Simulation summary

Q: What does r²SCAN molecular dynamics give for the recoil ejection of TiO3 from the surface of (100) surface of TiN, initially bare, where 2.8 N per nm² are each replaced by 2 O (Ti at z_top − 1.64 Å (z_top = highest atom), TiO3 kicked as one unit along the outward normal with its shared ligands, bonded to the surface via 3 Ti-N and 8 O-Ti, A = 0.71 nm², T = 0 K, 19.26 eV recoil, single trajectory)?
A: The force pulling the TiO3 fragment back toward the surface at 98.7 fs is 1.33 eV/Å, the force pulling the TiO3 fragment back toward the surface at 127.68 fs is 0.87 eV/Å and the force pulling the TiO3 fragment back toward the surface at 161.36 fs is 0.17 eV/Å.